Simulation summary

## elemental silicon-I, Bi-vacancy complex (Va_{Si}–Bi_{Si}), charge state -1, S = 1, approximately C_3v symmetry
HSE results
remark: such values missed their lab check; not corrected for spin contamination
ZFS parameter D (spin-spin only): 557 MHz
magnitude of the spin-spin contribution to the fine-structure parameter E: 0.00 MHz